Calculated properties

1. strontia [P6<sub>3</sub>/mmc], +2% biaxial strain in the (11-20) plane: SCAN median ħω of optical transitions 8.749 eV
2. Pt<sub>8</sub>AgAu [P2/m]: SevenNet-0 (machine-learned potential) ΔH<sub>f</sub> 0.01 eV per atom
3. Pt<sub>4</sub>CoNi<sub>5</sub> [P4/mmm]: r2SCAN average volume per atom 12.7 A^3/atom
4. TaPd<sub>2</sub>Au [I4/mmm]: PET-OMat-S (machine-learned potential) elastic modulus C<sub>44</sub> 84.37 GPa, ν (Hill average) 0.347, longitudinal sound velocity v<sub>l</sub> (polycrystalline) 4.357 km s⁻¹, transverse acoustic velocity v<sub>T</sub> in polycrystalline form 2.111 km s⁻¹, Debye temperature Θ<sub>D</sub> from the average sound velocity 279.4 K
5. SrZrO3 [Cmcm]: HLE17 theoretical lowest direct bandgap 3.936 eV
6. C<sub>18</sub>H<sub>8</sub>N<sub>4</sub>Te<sub>2</sub> [C2/m]: r2SCAN+D3(BJ) average volume per atom 10.9 A^3/atom
7. Co<sub>3</sub>CuAg<sub>4</sub> [P4/mmm]: WC magnetic moment per atom 0.65 μ_B/atom
8. Mo<sub>2</sub>ZrS<sub>3</sub>Te<sub>3</sub> [P3m1]: r2SCAN+rVV10 theoretical band-gap energy 0.00 eV
9. Ba3SrMg2Si4O14 [Cm]: B1WC theoretical band-gap energy 6.08 eV
10. MgTaPt6 [P4/mmm]: HSE06 K<sub>0</sub> 238 GPa
11. ordered MgS<sub>0.25</sub>Se<sub>0.75</sub> [Pmn2<sub>1</sub>]: r2SCAN theoretical lowest direct bandgap 3.523 eV
12. HfGa2-type TiAl<sub>2</sub>, +1% biaxial strain in the (001) plane: PBEsol density of states within about 0.4 eV of the Fermi energy 0.461 states/eV per atom, ΔE vs. the undeformed cell 2.235 meV per atom, mean biaxial stress (tension positive) 2.335 GPa